compound & symmetry & system & method & result & measured \\
\hline
rhombohedral Ga$_2$SnI$_6$ & R3, no. 146 & sheet, 4-layer slab & HSE06+D3 & theoretical minimum direct band gap 2.745 eV; directionally averaged hole effective mass (harmonic mean) 9.296 mₑ & - \\
Sr3CaS4 & P4/mmm & (110) surface, 8.8 Å film & HISS & theoretical minimum direct band gap 4.042 eV & - \\
tetragonal MgBi$_2$O$_6$ & P4$_2$/mnm, no. 136 & (001)-oriented surface, film thickness 4.9 Å & GW (G₀W₀@r2SCAN) & theoretical minimum direct band gap 3.694 eV & MgBi2O6 (P42/mnm): band gap = 1.8 eV (approximate, n-type conducting) \\
tetragonal sodium zinc arsenate & I$\bar{4}$, no. 82 & - & HSEsol & theoretical minimum direct band gap 5.029 eV & - \\